DFT results

Within DFT-PBE, Pd₂Pt₂Al₃Ge (palladium platinum aluminum germanide) (space group P1) (remark: doubtful: it includes the strain energy of another functional's geometry) is found to have a ΔE_mix vs. R3 Pd₄Al₃Ge and R3 Pt₄Al₃Ge of -16.00 meV/atom. PdPt3Al3Ge (space group P1) was studied in DFT-PBE (remark: doubtful: it includes the strain energy of another functional's geometry), where its ΔE_mix vs. R3 Pd₄Al₃Ge and R3 Pt₄Al₃Ge equals -10.54 meV/atom.